With ωB97X-D3(BJ), we obtain for gaseous SbH2(NHtBu)⁺ (doublet, cation of: (tert-butylamido)dihydridoantimony) (remark: the ion is at best metastable) a Sb–H distance (center to ligand) of 1.694 Å, a Sb-N internuclear distance of 2.082 Å, an angle between two Sb–H bonds of 95 deg, a smallest H–Sb–N bond angle of 90 deg and a max. bond angle H-Sb-N of 93 deg.